Simulation summary

DFT (PBEsol) run on Bh-ordered CoPt, (11-20) face, film 9.4 angstroms in thickness finished: surface formation energy = 2.5 J/m2
DFT (PBEsol) run on PbZnS₂ in R3m, no. 160, (11-20) face, film 3.9 angstroms in thickness finished: surface formation energy = 0.3 J/m2
DFT (r2SCAN) run on PtPdGe₂ in Pmn2₁, no. 31, (100) face, film 7.4 angstroms in thickness (remark: doubtful: it includes the strain energy of another functional's geometry) finished: surface formation energy = 1.3 J/m2
DFT (PBEsol) run on zircon-type ScPO4 in I41/amd, (110) surface, 9.3 Å film finished: surface formation energy = 0.9 J/m2
AM05 run on wurtzite cadmium telluride in P6₃mc, no. 186, (10-10) face, film 16.2 angstroms in thickness (remark: doubtful: it includes the strain energy of another functional's geometry) finished: surface formation energy = 0.2 J/m2
DFT (PBEsol) run on ordered Mg₀.₅Cd₀.₅S₀.₅Te₀.₅ in R3m, no. 160, (11-20) face, film 8.6 angstroms in thickness finished: surface formation energy = 0.3 J/m2
DFT (PBE) run on IrPtSi2 in P21/m, (010) surface, 7.2 Å film finished: surface formation energy = 1.8 J/m2
DFT (r2SCAN) run on MgLiBi in F-43m, (110) surface, 9.2 Å film (remark: doubtful: the cells may differ in a second way, such as a distortion that only some of them made, so their differences needn't come from the stated change) finished: surface formation energy = -0.1 J/m2
optB88-vdW run on ordered Ta₀.₅Nb₀.₅As₀.₅P₀.₅ in Imm2, no. 44, (010) face, film 6.8 angstroms in thickness (remark: doubtful: it includes the strain energy of another functional's geometry) finished: surface formation energy = 2.6 J/m2
revPBE run on ordered RuSbTe₀.₅S₀.₅ in P2₁, no. 4, (100) face, film 11.9 angstroms in thickness (remark: doubtful: it includes the strain energy of another functional's geometry) finished: surface formation energy = 0.8 J/m2
PET-OMat-S (machine-learned potential) run on KMgSb in P4/nmm, no. 129, (100) face, film 9.7 angstroms in thickness finished: surface formation energy = 0.4 J/m2
PET-OMat-S (machine-learned potential) run on TaNbO₅ in Cm, no. 8, (010) face, film 5.8 angstroms in thickness finished: surface formation energy = 0.6 J/m2